Simulation summary

We ran HSE06 hybrid DFT on a bismuth atom occupying an iridium lattice site in L12 NbIr$_{3}$ (sublattice concentration 1/24) and found that its substitution energy E$_{sub}$ is 3.53 eV.